Simulation summary

| compound | system | method | remark | result |
|---|---|---|---|---|
| methylated a-SiO<sub>2</sub> (SiOCH model) with 2.8 Si-CH<sub>3</sub> and 1.4 OH per nm² | reaction OctPO3H2 → C8H18O3P* + H* (by O-H scission, opening one of the surface's Si-O bonds; OctPO3H2 = octylphosphonic acid), 2.90 nm² cell, gas at 10 Pa | transition-state theory on rev-vdW-DF2//r2SCAN+rVV10 | this method missed its lab check on sticking probabilities; one patch of a glass that a learned potential made; the product can fall back, so it assumes a further step that takes 1 s; the slab may have a lower form; with estimated vibrations | base-10 logarithm of the per-site net rate in s⁻¹ at 150 °C, assuming no competing reactions -16.6; base-10 logarithm of the per-site net rate in s⁻¹ at 250 °C, assuming no competing reactions -16.9; base-10 logarithm of the per-site net rate in s⁻¹ at 350 °C, assuming no competing reactions -17.1; base-10 logarithm of the per-site net rate in s⁻¹ at 450 °C, assuming no competing reactions -17.3 |
| amorphous Si<sub>3</sub>N<sub>4</sub> with 4.3 NH<sub>2</sub> and 4.3 NH per 100 Å² of surface | reaction Mo(CO)6 → MoC6O6(NH2)* (in which the surface's Si-N bond parts, with what it took from the surface in brackets) at a full inhibitor layer of acetylacetone (enol) (bound by Hacac + NH2* → C5H7O2* + NH3; 3.4 per nm²), less one molecule per cell,, 1.16 nm² cell, gas at 10 Pa | transition-state theory on HSE06-D3(BJ)//r2SCAN+rVV10 | not checked against measurements; an unconfirmed saddle; its edge-sharing tetrahedra may be unusually reactive; one patch of a glass that a learned potential made; the product can fall back, so it assumes a further step that takes 1 s; the slab has a lower form; with estimated vibrations | base-10 logarithm of the per-site net rate in s⁻¹ at 150 °C, assuming no competing reactions -16.4; base-10 logarithm of the per-site net rate in s⁻¹ at 250 °C, assuming no competing reactions -15.8; base-10 logarithm of the per-site net rate in s⁻¹ at 350 °C, assuming no competing reactions -15.4 |
| bare Ru(0001) | reaction HfCp(NMe2)3 → C11H22HfN3* + H* (by C-H scission; HfCp(NMe2)3 = (cyclopentadienyl)tris(dimethylamido)hafnium) at a full inhibitor layer of acetic acid (bound by AcOH → C2H3O2* + ½ H2; 7.6 per nm²), 1.57 nm² cell, gas at 10 Pa | transition-state theory on optB88-vdW//r2SCAN+rVV10 | not checked against measurements; from a constrained structure, not a true saddle; the final products' energy is unknown; the inhibitors move aside, over an unknown barrier; with estimated vibrations | base-10 logarithm of the per-site net rate in s⁻¹ at 150 °C, assuming no competing reactions -53.2; base-10 logarithm of the per-site net rate in s⁻¹ at 250 °C, assuming no competing reactions -44.3; base-10 logarithm of the per-site net rate in s⁻¹ at 350 °C, assuming no competing reactions -38.3 |